Computed values

Within r2SCAN+rVV10, polar orthorhombic (Pca21) HfO2 with Lu on 6.25% of the cation sites and compensating vacancies on 1.56% of the O sites ((111) film at 0% biaxial strain, one quasi-random Hf30Lu2O63 cell, uniform polarization reversal with the polar and spacer layers swapping roles) is found to have a mean displacement of the anion sublattice relative to the cation sublattice of 0.546 Å and a Z* of an anion averaged over its travel of -1.95 e.
Ga migration by the vacancy mechanism in RuSi (space group Pm-3m) (on Si's site, paired with a vacancy of Si) was studied in optB86b-vdW on r2SCAN geometries (remark: not checked against measurements; activation energies built on it missed their lab check), where its migration barrier in all three dimensions equals 1.66 eV and its highest saddle-point energy for solute jumps, relative to the most stable solute–vacancy pair equals 1.66 eV.